Simulation summary

clean (0001) surface of cobalt, surface Co atom (bonded to 9 Co, and to O of the adsorbate; 0.1 Å above the adsorbate-free surface's top heavy atom; one of 3 alike) beside adsorbed atomic O, adsorbate coverage of 1.19 per nm²
functional: r²SCAN ΔSCF on r²SCAN+rVV10 geometries
remark: its calibration, in a metal, may not carry over; about the mean of a spin-split line
Co 2p3/2 core-level binding energy relative to E_F (calibrated against one experimental peak): 778.44 eV